First-principles data

CsI3 [Pnma, #62] / r2SCAN+rVV10 / r.m.s. amplitude of vibration of cesium parallel to the a axis at 298 K 0.218 Å / root-mean-square displacement of cesium atoms along b at 298 K 0.195 Å / Cs c-axis RMS displacement at 298 K 0.234 Å / r.m.s. amplitude of vibration of iodine parallel to the a axis at 298 K 0.205 Å / root-mean-square displacement of iodine atoms along b at 298 K 0.201 Å / I c-axis RMS displacement at 298 K 0.210 Å
Na3Y2ScSe6 [C2/m, #12] / r2SCAN+rVV10 / r.m.s. amplitude of vibration of sodium parallel to the a axis at 298 K 0.139 Å / root-mean-square displacement of sodium atoms along b at 298 K 0.138 Å / Na c-axis RMS displacement at 298 K 0.127 Å / r.m.s. amplitude of vibration of yttrium parallel to the a axis at 298 K 0.086 Å / root-mean-square displacement of yttrium atoms along b at 298 K 0.086 Å / Y c-axis RMS displacement at 298 K 0.101 Å